Calculated properties

Ba$_2$Au$_4$Zn$_3$Sn (space group P-4m2, tetragonal) | r²SCAN | interband part of Im ε(ω) at a photon energy of 0.5 eV 79 | interband part of Im ε(ω) at a photon energy of 0.75 eV 57 | interband part of Im ε(ω) at a photon energy of 1 eV 46 | interband part of Im ε(ω) at a photon energy of 1.25 eV 31 | interband part of Im ε(ω) at a photon energy of 1.5 eV 24 | interband part of Im ε(ω) at a photon energy of 2 eV 21
Ni$_2$PdTe$_3$ (space group P2$_1$/m, monoclinic) | r2SCAN+rVV10 | nickel 3d occupation number per atom 8.9 | Ni 3d-band center vs. E$_F$ (occupied states) -2.08 eV | palladium 4d occupation number per atom 9.2 | Pd 4d-band center vs. E$_F$ (occupied states) -3.40 eV | tellurium 5s occupation number per atom 1.9 | Te 5s-band center vs. E$_F$ (occupied states) -11.86 eV